Relaxed structures from a DFT study of a C vacancy near the interface of SiO2 on 4H-SiC(1-100)

They can include metastable forms and reference structures, such as a clean host or a free molecule. Learned potentials proposed many of the starting structures, and made any amorphous part.

A periodic cell (C79H4O69Si112), relaxed in HSE06:
264
Lattice="12.3112 0 0 0 10.0772 0 -0.1149 0.7693 25.09" pbc="T T T"
Si 7.575 5.165 0.208
Si 4.511 5.254 0.217
C 4.592 7.163 0.21
H 3.013 9.98 0.186
Si 10.716 5.052 0.33
Si 1.453 5.26 0.329
C 1.454 7.153 0.258
C 7.623 6.936 0.447
C 10.75 6.971 0.394
Si 3 2.754 1.131
C 9.128 4.414 1.079
C 6.035 4.532 1.09
Si 6.161 7.701 1.134
C 6.248 9.618 1.121
Si 9.147 2.54 1.19
Si 12.268 2.607 1.186
Si 6.05 2.669 1.182
C 12.269 4.492 1.185
C 3.002 4.646 1.207
Si 9.121 7.43 1.179
Si 3.033 7.723 1.155
Si 12.251 7.715 1.226
C 3.018 9.595 1.214
C 12.109 9.595 1.164
Si 1.447 0.159 2.045
Si 4.599 0.168 2.026
C 1.499 2.047 2.046
C 4.514 2.061 2.034
Si 10.619 0.135 2.14
Si 7.701 0.153 2.135
C 7.609 2.033 2.091
C 10.701 2.019 2.085
Si 9.152 5.12 2.896
Si 6.078 5.2 2.89
C 3.024 7.105 2.947
C 6.079 7.098 2.946
Si 3.019 5.218 2.969
Si 12.257 5.162 2.958
C 9.209 7.048 2.978
C 12.271 7.066 2.978
Si 1.486 2.671 3.829
Si 4.54 2.677 3.817
Si 7.628 2.668 3.844
Si 10.709 2.659 3.845
C 10.701 4.545 3.82
C 4.557 4.566 3.826
C 7.618 4.554 3.805
Si 1.492 7.71 3.849
Si 4.563 7.72 3.833
Si 7.633 7.679 3.83
C 1.464 9.599 3.824
C 4.576 9.609 3.811
C 1.482 4.56 3.855
Si 10.731 7.681 3.864
C 7.658 9.571 3.87
C 10.701 9.569 3.88
Si 12.253 0.149 4.731
Si 3.022 0.157 4.697
Si 6.102 0.151 4.715
C 3.014 2.049 4.714
C 6.088 2.044 4.7
C 9.174 2.038 4.732
C 12.252 2.043 4.716
Si 9.178 10.217 4.765
Si 1.481 5.194 5.627
Si 4.562 5.197 5.597
Si 7.64 5.191 5.591
Si 10.712 5.187 5.602
C 1.489 7.089 5.63
C 4.563 7.093 5.612
C 7.651 7.081 5.609
C 10.726 7.077 5.632
Si 3.016 2.676 6.48
Si 6.102 2.674 6.465
Si 9.186 2.673 6.502
Si 12.251 2.675 6.489
C 3.027 4.566 6.506
C 6.099 4.561 6.47
C 9.182 4.561 6.489
C 12.243 4.564 6.504
Si 3.033 7.712 6.506
Si 6.112 7.712 6.486
Si 9.187 7.708 6.507
Si 12.258 7.71 6.518
C 3.022 9.602 6.48
C 6.112 9.601 6.488
C 9.191 9.597 6.526
C 12.256 9.599 6.505
C 4.565 2.05 7.33
C 7.641 2.05 7.359
C 1.47 2.051 7.362
C 10.728 2.058 7.404
Si 1.484 10.236 7.377
Si 4.566 10.232 7.355
Si 7.648 10.234 7.382
Si 10.731 10.237 7.407
Si 6.105 5.199 8.236
Si 3.033 5.199 8.289
Si 9.19 5.201 8.267
Si 12.241 5.2 8.286
C 3.041 7.093 8.288
C 6.128 7.091 8.257
C 9.193 7.094 8.283
C 12.254 7.093 8.301
Si 1.466 2.675 9.128
Si 4.574 2.682 9.079
Si 7.646 2.684 9.122
C 7.638 4.571 9.098
C 4.579 9.593 9.122
Si 10.735 2.69 9.19
C 1.469 4.565 9.152
C 4.591 4.571 9.169
C 10.709 4.582 9.214
Si 1.495 7.721 9.161
Si 4.606 7.709 9.152
Si 7.658 7.724 9.163
Si 10.713 7.724 9.195
C 1.482 9.607 9.157
C 7.663 9.609 9.153
C 10.741 9.614 9.185
C 3.033 2.025 9.908
C 6.092 2.048 9.955
C 9.178 2.057 10.02
Si 3.043 10.206 10.005
Si 6.111 10.243 9.994
C -0.031 2.079 10.113
Si -0.039 10.253 10.088
Si 9.201 10.252 10.051
Si 7.636 5.216 10.842
Si 1.467 5.219 10.914
C 1.505 7.109 10.933
C 4.656 7.096 10.939
C 7.668 7.115 10.949
Si 4.636 5.202 10.978
Si 10.704 5.24 11.018
C 10.696 7.133 11.003
Si 3.021 2.683 11.602
Si 6.057 2.662 11.702
C 3.019 4.572 11.734
Si 9.197 2.67 11.786
C 9.109 4.547 11.774
Si 3.097 7.68 11.773
Si -0.04 7.752 11.805
Si 6.166 7.79 11.845
C 3.063 9.552 11.786
C 6.126 9.663 11.76
C 9.211 9.681 11.844
Si -0.023 2.739 11.928
C 6.196 4.533 11.851
C 12.253 4.636 11.926
Si 9.161 7.804 11.886
C -0.03 9.615 11.885
C 4.504 2.077 12.571
C 7.592 2.111 12.627
Si 4.579 10.267 12.641
C 1.608 2.037 12.656
C 10.723 2.077 12.711
Si 1.563 10.208 12.685
Si 7.636 10.324 12.665
Si 10.754 10.284 12.795
O 8.69 4.931 13.125
O 3.263 6.912 13.229
O 12.247 7.103 13.306
Si 2.977 5.32 13.436
Si 7.153 4.435 13.508
O 6.38 7.51 13.478
O 8.959 7.566 13.521
Si 0.079 5.509 13.602
H 10.65 2.468 13.735
O 2.127 2.508 13.935
O 7.307 2.824 13.865
H 4.614 9.822 14.048
Si 3.768 2.771 14.103
O 1.554 5.226 14.181
O 1.737 9.693 14.211
O 7.6 9.736 14.185
O 4.004 4.396 14.296
Si 7.652 8.113 14.35
O 10.832 9.846 14.376
O 6.665 5.121 14.85
O 11.379 5.14 14.797
O 4.247 2.098 15.463
Si 1.778 9.015 15.671
O 2.801 7.751 15.788
Si 11.204 9.448 15.906
O 7.667 7.877 15.954
O 0.251 8.561 15.982
O 11.074 3.128 16.378
Si 11.364 4.719 16.353
Si 6.144 5.193 16.371
O 5.125 6.454 16.421
O 9.977 8.714 16.623
O 2.311 10.14 16.719
O 11.523 0.656 16.818
Si 4.045 7.567 16.827
Si 4.231 2.874 16.883
O 5.512 3.826 16.955
O 2.978 3.883 17.016
O 4.658 9.082 17.046
O 0.478 4.959 17.124
O 10.16 5.469 17.101
O 7.46 5.299 17.253
Si 8.532 8.394 17.266
Si 11.73 2.096 17.431
O 0.971 2.46 17.691
Si 3.62 10.198 17.68
Si 1.58 3.96 17.797
O 4.202 1.618 17.905
Si 8.83 5.564 18.013
O 7.846 9.676 18.043
O 3.412 7.144 18.259
O 8.708 7.17 18.347
O 11.049 2.316 18.873
O 8.927 4.41 19.159
O 3.226 9.649 19.151
O 1.926 4.372 19.319
Si 3.501 8.103 19.562
O 9.751 9.879 19.607
Si 8.164 10.271 19.558
O 8.002 1.852 19.854
O 5.003 7.998 20.116
O 12.071 8.315 20.06
Si 8.665 3.339 20.369
Si 11.389 2.279 20.456
Si 11.008 9.462 20.538
O 2.354 7.632 20.563
O 7.238 9.382 20.605
O 11.8 0.763 20.841
Si 1.315 4.437 20.813
O 0.525 5.851 20.947
O 0.263 3.231 20.955
Si 0.811 7.445 20.977
O 10.016 2.824 21.115
Si 6.231 8.178 21.132
O 6.95 6.727 21.267
O 8.013 4.347 21.505
O 10.274 8.892 21.814
O 2.493 4.21 21.93
Si 7.816 5.792 22.275
O 0.654 7.982 22.48
O 5.574 8.429 22.589
O 9.04 6.827 22.686
Si 9.656 8.263 23.112
O 2.95 8.899 23.168
O 7.415 1.204 23.496
Si 2.741 4.52 23.502
O 10.58 1.016 23.633
O 7.253 5.4 23.742
Si 1.402 8.777 23.658
Si 4.483 8.912 23.675
O 0.806 10.307 23.736
O 4.081 5.424 23.788
O 4.85 10.506 23.821
O 1.441 5.415 23.91
O 8.815 9.429 23.886
Si 8.973 1.004 23.989
H 10.693 5.444 24
O 10.907 8.054 24.125
Si 11.954 1.046 24.522
Si 6.116 1.167 24.499
O 2.832 3.262 24.569
O -0.104 2.646 24.794
O 5.857 2.745 24.793
O 9.011 2.354 24.943

A periodic cell (C79H4O69Si112), relaxed in HSE06:
264
Lattice="12.3112 0 0 0 10.0772 0 -0.1149 0.7693 25.09" pbc="T T T"
Si 7.659 5.246 0.241
Si 4.524 5.302 0.177
C 4.622 7.215 0.151
H 3.008 10.02 0.194
Si 1.471 5.25 0.338
C 1.509 7.141 0.266
C 7.862 7.207 0.278
Si 10.758 5.115 0.378
C 10.812 6.99 0.399
Si 6.057 2.748 1.145
Si 3.004 2.775 1.126
C 6.076 4.632 1.057
Si 3.07 7.75 1.144
Si 6.187 7.817 1.061
C 6.114 9.693 1.13
Si 12.242 2.56 1.167
Si 9.14 2.73 1.232
C 12.289 4.464 1.196
C 9.164 4.568 1.172
C 3.035 4.666 1.193
Si 0.018 7.7 1.231
C 3.032 9.618 1.215
Si 9.402 7.806 1.344
C 12.265 9.564 1.266
Si 7.672 0.306 1.893
Si 4.574 0.213 2.028
C 10.655 1.942 2.049
C 1.504 2.054 2.03
C 4.527 2.114 2.011
Si 1.502 0.165 2.075
C 7.578 2.173 2.074
Si 10.693 10.018 2.131
Si 6.115 5.235 2.884
C 3.069 7.123 2.929
C 6.165 7.134 2.852
Si 12.286 5.148 2.966
Si 3.05 5.236 2.957
Si 9.194 5.19 2.954
C -0.01 7.05 2.982
C 9.246 7.058 3.024
C 7.727 9.641 3.714
Si 10.721 2.632 3.821
Si 1.508 2.68 3.815
Si 4.566 2.708 3.801
Si 7.635 2.717 3.838
C 10.735 4.53 3.825
C 4.593 4.599 3.811
C 7.642 4.598 3.817
Si 1.53 7.719 3.844
Si 4.618 7.75 3.785
Si 7.689 7.744 3.793
C 1.518 9.607 3.846
C 4.606 9.638 3.799
C 1.521 4.567 3.85
Si 10.775 7.682 3.901
C 10.761 9.566 3.921
Si 6.16 0.186 4.65
Si -0.011 0.155 4.741
Si 3.063 0.17 4.707
Si 9.209 0.163 4.717
C 12.277 2.048 4.703
C 3.043 2.065 4.699
C 6.108 2.075 4.687
C 9.184 2.058 4.717
Si 1.514 5.203 5.622
Si 4.595 5.221 5.586
Si 7.664 5.229 5.588
Si 10.746 5.183 5.607
C 1.526 7.097 5.623
C 4.609 7.117 5.572
C 7.677 7.126 5.581
C 10.766 7.071 5.651
C 6.156 9.627 6.44
Si 3.046 2.691 6.468
Si 6.128 2.694 6.455
Si 9.207 2.689 6.487
Si 12.278 2.682 6.477
C 3.061 4.582 6.497
C 6.127 4.585 6.463
C 9.204 4.579 6.483
C 12.278 4.569 6.503
Si -0.015 7.718 6.522
Si 3.072 7.728 6.487
Si 6.146 7.741 6.465
Si 9.216 7.727 6.494
C -0.017 9.607 6.513
C 3.06 9.616 6.481
C 9.215 9.615 6.492
C 4.594 2.067 7.319
C 7.665 2.067 7.348
Si 4.608 10.25 7.334
C 1.5 2.062 7.351
C 10.751 2.071 7.389
Si 1.519 10.245 7.378
Si 10.756 10.249 7.388
Si 7.68 10.251 7.359
Si 6.128 5.216 8.229
C 6.153 7.11 8.236
Si 3.06 5.21 8.281
Si 9.214 5.215 8.261
Si 12.268 5.208 8.283
C -0.027 7.1 8.3
C 3.072 7.104 8.271
C 9.216 7.108 8.269
Si 1.492 2.684 9.119
Si 4.599 2.694 9.071
Si 7.668 2.697 9.113
C 1.496 4.574 9.147
C 7.66 4.585 9.091
Si 4.633 7.722 9.136
Si 7.681 7.739 9.147
C 4.611 9.606 9.104
C 7.687 9.623 9.133
Si 10.756 2.7 9.178
C 4.615 4.584 9.162
C 10.732 4.591 9.208
Si 1.524 7.729 9.156
Si 10.736 7.734 9.184
C 1.511 9.616 9.155
C 10.761 9.624 9.169
C 3.059 2.035 9.9
C 6.115 2.06 9.947
C 9.2 2.069 10.011
Si 3.073 10.216 9.996
Si 6.138 10.255 9.98
Si 9.222 10.264 10.036
C -0.01 2.085 10.1
Si -0.017 10.258 10.077
Si 7.653 5.226 10.835
Si 1.486 5.224 10.913
C 1.526 7.114 10.931
C 4.675 7.105 10.923
C 7.686 7.125 10.932
Si 4.654 5.211 10.971
Si 10.721 5.246 11.014
C 10.714 7.14 10.991
Si 3.042 2.689 11.595
Si 6.074 2.669 11.697
C 3.039 4.577 11.731
C 6.146 9.672 11.746
Si 9.214 2.678 11.78
C 6.212 4.541 11.843
C 9.123 4.556 11.774
Si 3.119 7.686 11.766
Si -0.025 7.752 11.803
Si 6.183 7.799 11.825
C 3.085 9.559 11.78
C 9.227 9.689 11.826
Si -0.007 2.742 11.915
C -0.043 4.639 11.923
Si 9.177 7.812 11.87
C -0.013 9.616 11.875
C 1.622 2.042 12.64
C 4.521 2.084 12.572
C 7.609 2.117 12.621
Si 4.6 10.273 12.635
C 10.74 2.079 12.701
Si 1.578 10.213 12.674
Si 7.654 10.33 12.653
Si 10.767 10.285 12.781
O 8.698 4.937 13.126
O 3.289 6.914 13.219
O 12.242 7.094 13.303
Si 2.991 5.325 13.434
Si 7.158 4.44 13.505
O 6.39 7.509 13.456
O 8.971 7.568 13.502
Si 0.084 5.5 13.61
H 10.671 2.469 13.725
O 2.131 2.515 13.921
O 7.32 2.829 13.859
H 4.64 9.824 14.04
Si 3.771 2.772 14.104
O 1.567 5.238 14.178
O 1.737 9.707 14.204
O 7.614 9.735 14.171
O 4.005 4.395 14.305
Si 7.659 8.11 14.329
O 10.824 9.831 14.357
O 6.636 5.116 14.839
O 11.394 5.101 14.81
O 4.216 2.085 15.469
O 2.792 7.746 15.747
Si 1.767 9.008 15.656
O 7.657 7.859 15.927
Si 11.189 9.432 15.888
O 0.24 8.546 15.959
Si 11.345 4.702 16.376
Si 6.114 5.171 16.364
O 5.08 6.418 16.45
O 11.021 3.119 16.46
O 9.958 8.708 16.612
O 2.297 10.112 16.729
O 11.518 0.644 16.781
Si 3.993 7.534 16.828
Si 4.211 2.845 16.898
O 5.493 3.799 16.95
O 2.958 3.849 17.07
O 0.463 4.939 17.139
O 10.142 5.472 17.111
O 4.632 9.032 17.079
O 7.44 5.285 17.229
Si 8.506 8.388 17.243
Si 11.696 2.053 17.469
O 0.932 2.437 17.719
Si 3.603 10.161 17.699
Si 1.547 3.932 17.828
O 4.197 1.578 17.911
Si 8.797 5.56 18.006
O 7.791 9.674 17.985
O 3.268 7.121 18.221
O 8.665 7.167 18.331
O 11.025 2.153 18.927
O 8.859 4.408 19.161
O 3.196 9.619 19.17
O 1.851 4.337 19.359
Si 8.011 10.247 19.525
Si 3.336 8.045 19.552
O 9.573 9.815 19.678
O 7.889 1.833 19.814
O 4.811 7.806 20.155
Si 8.552 3.307 20.341
O 11.7 8.217 20.378
Si 11.279 2.211 20.524
O 2.08 7.664 20.464
O 6.991 9.368 20.486
Si 1.226 4.364 20.848
Si 10.678 9.427 20.784
O 0.208 3.121 20.985
O 0.405 5.76 20.995
O 11.526 0.705 21.07
O 9.914 2.858 21.095
Si 0.613 7.365 21.061
Si 6.085 8.128 21.088
O 6.916 6.748 21.293
O 7.802 4.259 21.469
O 2.436 4.174 21.941
O 9.732 9.061 22.03
Si 7.808 5.728 22.197
O 9.241 6.517 22.367
O 5.434 8.434 22.53
O 0.623 7.823 22.594
Si 9.406 7.957 23.126
O 2.85 9.016 23.168
Si 2.731 4.511 23.498
Si 4.401 8.977 23.624
Si 1.326 8.759 23.68
O 0.534 10.204 23.703
O 4.826 10.562 23.736
O 7.502 0.967 23.808
O 4.074 5.43 23.766
O 7.338 5.585 23.758
O 1.434 5.395 23.924
O 8.051 8.321 23.984
H 10.663 5.465 24.056
O 10.694 8.098 24.099
O 10.224 0.752 24.349
Si 6.039 1.171 24.536
O 2.84 3.26 24.568
Si 11.838 0.942 24.68
Si 8.761 1.355 24.775
O 12.127 2.557 24.78
O 5.881 2.781 24.757
O 8.968 2.977 24.768

A periodic cell (C79H4O69Si112, charge -1, net moment 1 μB), relaxed in HSE06:
264
Lattice="12.3112 0 0 0 10.0772 0 -0.1149 0.7693 25.09" pbc="T T T"
Si 7.573 5.17 0.213
Si 4.51 5.266 0.226
C 4.585 7.174 0.217
H 3.005 9.988 0.198
Si 10.702 5.064 0.324
Si 1.44 5.274 0.335
C 1.438 7.167 0.265
C 7.62 6.932 0.413
C 10.726 6.959 0.382
Si 2.992 2.759 1.138
C 9.121 4.406 1.067
C 6.025 4.537 1.094
Si 9.1 7.584 1.143
Si 6.181 7.71 1.12
C 6.28 9.632 1.148
Si 9.142 2.53 1.195
Si 12.254 2.619 1.192
Si 6.046 2.678 1.196
C 12.263 4.501 1.185
C 2.994 4.654 1.209
Si 3.024 7.734 1.157
Si 12.211 7.722 1.223
C 3.009 9.604 1.225
C 12.052 9.604 1.19
Si 1.419 0.162 2.048
Si 4.61 0.172 2.032
C 1.489 2.052 2.046
C 4.505 2.066 2.042
Si 7.81 0.165 2.137
C 7.595 2.053 2.097
C 10.708 2.053 2.099
Si 10.512 0.173 2.161
Si 9.148 5.14 2.879
Si 6.078 5.209 2.887
C 6.078 7.104 2.944
Si 3.013 5.224 2.969
Si 12.245 5.169 2.955
C 9.201 7.043 2.963
C 3.017 7.111 2.951
C 12.26 7.071 2.98
Si 1.477 2.675 3.826
Si 4.536 2.682 3.817
Si 7.624 2.677 3.837
Si 10.705 2.674 3.844
C 4.552 4.572 3.828
C 7.615 4.561 3.806
C 10.695 4.554 3.825
Si 1.48 7.716 3.843
Si 4.564 7.725 3.826
Si 7.643 7.684 3.816
C 1.456 9.605 3.829
C 4.572 9.613 3.818
C 1.475 4.565 3.856
Si 10.71 7.685 3.852
C 7.659 9.571 3.88
C 10.694 9.572 3.896
Si 3.017 0.16 4.692
Si 6.106 0.152 4.707
Si 12.241 0.151 4.728
C 6.084 2.047 4.703
C 9.169 2.043 4.735
C 12.247 2.047 4.722
C 3.007 2.054 4.716
Si 9.174 10.219 4.766
Si 1.475 5.199 5.624
Si 4.559 5.202 5.593
Si 7.638 5.198 5.582
Si 10.705 5.196 5.596
C 1.484 7.094 5.631
C 4.56 7.098 5.614
C 7.648 7.085 5.611
C 10.721 7.083 5.635
Si 3.011 2.68 6.477
Si 6.098 2.677 6.46
Si 9.182 2.677 6.496
Si 12.246 2.679 6.486
C 3.023 4.57 6.508
C 6.096 4.565 6.471
C 9.178 4.565 6.491
C 12.238 4.569 6.506
Si 3.029 7.717 6.501
Si 6.111 7.717 6.48
Si 9.182 7.713 6.504
Si 12.251 7.715 6.513
C 3.018 9.607 6.483
C 6.109 9.605 6.49
C 9.188 9.602 6.537
C 12.253 9.603 6.511
C 4.561 2.054 7.332
C 1.466 2.056 7.366
C 7.637 2.054 7.362
C 10.724 2.062 7.407
Si 1.48 10.239 7.375
Si 4.564 10.235 7.35
Si 7.645 10.237 7.381
Si 10.727 10.24 7.407
Si 6.103 5.203 8.231
Si 3.03 5.202 8.285
Si 9.187 5.205 8.263
Si 12.237 5.204 8.281
C 3.038 7.097 8.29
C 6.126 7.094 8.258
C 9.19 7.097 8.287
C 12.251 7.096 8.304
Si 1.463 2.678 9.125
Si 4.572 2.685 9.076
Si 7.643 2.687 9.119
C 7.635 4.574 9.1
Si 4.604 7.712 9.148
C 4.576 9.596 9.124
Si 10.731 2.693 9.186
C 1.466 4.568 9.153
C 4.589 4.574 9.17
C 10.707 4.585 9.216
Si 1.492 7.724 9.158
Si 7.655 7.727 9.161
Si 10.71 7.728 9.193
C 1.48 9.611 9.161
C 7.66 9.612 9.158
C 10.739 9.617 9.19
C 3.03 2.028 9.909
C 6.089 2.051 9.956
C 9.175 2.06 10.022
Si 3.041 10.209 10.003
Si 6.108 10.245 9.993
C -0.034 2.081 10.115
Si -0.041 10.255 10.088
Si 9.198 10.255 10.05
Si 7.634 5.219 10.839
Si 1.465 5.221 10.912
C 1.502 7.112 10.937
C 4.654 7.099 10.94
Si 4.635 5.205 10.974
Si 10.701 5.242 11.015
C 7.666 7.118 10.952
C 10.695 7.136 11.006
Si 3.019 2.686 11.6
Si 6.055 2.664 11.699
C 3.018 4.574 11.735
Si 9.195 2.672 11.784
C 9.107 4.55 11.775
Si 3.095 7.683 11.772
Si -0.042 7.753 11.807
Si 6.164 7.792 11.845
C 3.061 9.555 11.788
C 6.124 9.665 11.763
C 9.209 9.684 11.847
Si -0.026 2.74 11.925
C 6.194 4.536 11.852
C 12.251 4.637 11.927
Si 9.159 7.806 11.885
C -0.03 9.616 11.89
C 4.502 2.08 12.572
C 7.589 2.113 12.628
Si 4.577 10.269 12.64
C 1.606 2.04 12.656
C 10.721 2.079 12.712
Si 1.563 10.211 12.685
Si 7.634 10.326 12.665
Si 10.753 10.286 12.796
O 8.69 4.933 13.127
O 3.261 6.915 13.23
O 12.242 7.102 13.31
Si 2.976 5.323 13.434
Si 7.151 4.436 13.505
O 6.38 7.514 13.482
O 8.96 7.569 13.523
Si 0.078 5.507 13.601
H 10.65 2.47 13.736
O 2.125 2.51 13.937
O 7.305 2.826 13.867
H 4.611 9.828 14.049
Si 3.766 2.774 14.101
O 1.554 5.229 14.182
O 1.743 9.702 14.214
O 7.599 9.739 14.188
O 4.002 4.399 14.297
Si 7.653 8.115 14.351
O 10.835 9.852 14.381
O 6.667 5.121 14.849
O 11.384 5.129 14.801
O 4.246 2.1 15.461
Si 1.787 9.018 15.671
O 2.809 7.754 15.787
Si 11.211 9.445 15.907
O 7.673 7.878 15.956
O 0.261 8.561 15.979
O 11.078 3.117 16.389
Si 11.368 4.708 16.357
Si 6.149 5.193 16.37
O 5.132 6.455 16.419
O 9.991 8.696 16.62
O 2.318 10.137 16.726
O 11.523 0.647 16.829
Si 4.053 7.569 16.826
Si 4.234 2.874 16.882
O 5.514 3.827 16.953
O 2.98 3.882 17.019
O 4.668 9.084 17.039
O 0.481 4.95 17.129
O 10.163 5.458 17.1
O 7.466 5.294 17.252
Si 8.546 8.384 17.268
Si 11.736 2.087 17.444
O 0.98 2.452 17.689
Si 3.631 10.195 17.685
Si 1.584 3.953 17.805
O 4.209 1.617 17.904
Si 8.835 5.552 18.017
O 7.877 9.667 18.05
O 3.424 7.147 18.257
O 8.719 7.158 18.347
O 11.067 2.306 18.888
O 8.931 4.394 19.156
O 3.249 9.643 19.156
O 1.933 4.36 19.325
Si 3.544 8.098 19.567
O 9.787 9.881 19.619
Si 8.197 10.255 19.571
O 8.017 1.836 19.848
O 12.201 8.377 19.994
O 5.059 7.998 20.077
Si 8.66 3.325 20.372
Si 11.392 2.282 20.478
Si 11.07 9.446 20.517
O 2.426 7.615 20.591
O 7.27 9.368 20.61
Si 1.318 4.454 20.82
O 11.802 0.77 20.877
O 0.547 5.88 20.919
O 0.256 3.254 20.961
Si 0.864 7.471 20.967
O 10.015 2.829 21.121
Si 6.248 8.178 21.147
O 6.949 6.722 21.297
O 7.973 4.317 21.488
O 10.39 8.694 21.718
O 2.491 4.225 21.937
Si 7.813 5.758 22.285
O 0.68 8.002 22.465
O 9.085 6.733 22.647
O 5.538 8.451 22.566
Si 9.688 8.189 23.035
O 2.94 8.927 23.182
O 7.396 1.199 23.535
Si 2.737 4.535 23.515
O 10.558 0.944 23.648
O 8.75 9.378 23.6
O 7.25 5.373 23.746
Si 1.393 8.793 23.673
Si 4.474 8.925 23.689
O 4.077 5.436 23.793
O 0.788 10.316 23.76
O 1.436 5.432 23.911
O 4.845 10.513 23.85
Si 8.948 0.911 23.999
H 10.706 5.414 24.006
O 10.894 8.074 24.108
Si 6.11 1.172 24.541
Si 11.92 1.035 24.553
O 2.819 3.272 24.572
O 12.171 2.642 24.8
O 5.838 2.753 24.807
O 9.022 2.259 24.994
